First-principles data

1. tetragonal Co1 Sb2 Sm1 in P4/nmm, no. 129, neutral Co vacancy, 32-atom supercell, referenced to the pure elements: SevenNet-0 (machine-learned potential) energy of formation -0.07 eV
2. ZnBiInS4 in Imma, neutral S vacancy (next to 1 Bi, 2 In and 1 Zn), 28-atom cell, from the pure elements: HSE06 (remark: doubtful: it includes the strain energy of another functional's geometry) energy of formation 1.75 eV